First-principles data

Formula, Space group, Functional, Result
orthorhombic NiNa2O2, Cmc21, r2SCAN+U, Ni-site V_zz -18.6 ×10²¹ V/m²; η_Q(Ni) 0.07; magnitude of the Ni quadrupole coupling constant 72.9 MHz; highest NQR transition frequency for Ni 36.5 MHz
orthorhombic CdLi2SiO4, Pmn21, r²SCAN, Li-site V_zz 0.032 ×10²¹ V/m²; η_Q(Li) 0.04; magnitude of the Li quadrupole coupling constant 0.030 MHz; highest NQR transition frequency for Li 0.015 MHz; Cd-site V_zz -7.61 ×10²¹ V/m²; η_Q(Cd) 0.47
orthorhombic SrBaGe2, Pmc21, r²SCAN, Ba-site V_zz 7.31 ×10²¹ V/m²; η_Q(Ba) 0.84; magnitude of the Ba quadrupole coupling constant 41.7 MHz; highest NQR transition frequency for Ba 23.2 MHz; Sr-site V_zz 5.68 ×10²¹ V/m²; η_Q(Sr) 0.11
LaNi3Ir2, Cmmm, r²SCAN, La-site V_zz -6.90 ×10²¹ V/m²; η_Q(La) 0.79; magnitude of the La quadrupole coupling constant 34.3 MHz; highest NQR transition frequency for La 6.86 MHz
rhombohedral Cu3Na3P2, R-3m, r²SCAN, Cu-site V_zz -8.85 ×10²¹ V/m²; η_Q(Cu) 0.16; magnitude of the Cu quadrupole coupling constant 47.1 MHz; highest NQR transition frequency for Cu 23.6 MHz; P-site V_zz -0.60 ×10²¹ V/m²; η_Q(P) 0.00
orthorhombic ZnLaFrTe3, Cmcm, r2SCAN+rVV10, Fr-site V_zz 6.80 ×10²¹ V/m²; η_Q(Fr) 0.72; La-site V_zz 3.30 ×10²¹ V/m²; η_Q(La) 0.10; magnitude of the La quadrupole coupling constant 16.4 MHz; highest NQR transition frequency for La 3.52 MHz
hexagonal Al3CuZr3Ge2, P-62m, r²SCAN, Zr-site V_zz 1.15 ×10²¹ V/m²; η_Q(Zr) 0.04; magnitude of the Zr quadrupole coupling constant 4.89 MHz; highest NQR transition frequency for Zr 1.47 MHz; Cu-site V_zz -2.05 ×10²¹ V/m²; η_Q(Cu) 0.00
monoclinic C6H5Cl2N, P21/c, r2SCAN+rVV10, N-site V_zz -8.60 ×10²¹ V/m²; η_Q(N) 0.27; magnitude of the N quadrupole coupling constant 4.25 MHz; highest NQR transition frequency for N 3.47 MHz
tetragonal Ru18Fe2Ti9B8, P4/mbm, r²SCAN, Fe-site V_zz 1.68 ×10²¹ V/m²; η_Q(Fe) 0.72
tetragonal Ag2PdY, I4/mmm, r²SCAN, Ag-site V_zz 0.13 ×10²¹ V/m²; η_Q(Ag) 0.00
tetragonal Ni4SrGe2, I4/mcm, r²SCAN, Sr-site V_zz 13.3 ×10²¹ V/m²; η_Q(Sr) 0.00; magnitude of the Sr quadrupole coupling constant 98.2 MHz; highest NQR transition frequency for Sr 16.4 MHz; Ni-site V_zz -2.09 ×10²¹ V/m²; η_Q(Ni) 0.45
orthorhombic NiCoMg14, Amm2, r²SCAN, Co-site V_zz 1.51 ×10²¹ V/m²; η_Q(Co) 0.41; magnitude of the Co quadrupole coupling constant 15.3 MHz; highest NQR transition frequency for Co 3.22 MHz; Ni-site V_zz -0.73 ×10²¹ V/m²; η_Q(Ni) 0.28
AgTe2S, Cm, r2SCAN+rVV10, Ag-site V_zz 4.86 ×10²¹ V/m²; η_Q(Ag) 0.11; S-site V_zz 11.3 ×10²¹ V/m²; η_Q(S) 0.14; magnitude of the S quadrupole coupling constant 18.9 MHz; highest NQR transition frequency for S 9.50 MHz
trigonal Eu2TlS3, P-3m1, r2SCAN+rVV10, Tl-site V_zz -5.94 ×10²¹ V/m²; η_Q(Tl) 0.00
triclinic URa2Na2O2S4, P-1, r²SCAN, U-site V_zz 21.6 ×10²¹ V/m²; η_Q(U) 0.08; O-site V_zz 1.15 ×10²¹ V/m²; η_Q(O) 0.51; magnitude of the O quadrupole coupling constant 0.711 MHz; highest NQR transition frequency for O 0.204 MHz
cubic Ga3IrY, Pm-3m, r²SCAN, Y-site V_zz 7.66 ×10²¹ V/m²; η_Q(Y) 0.00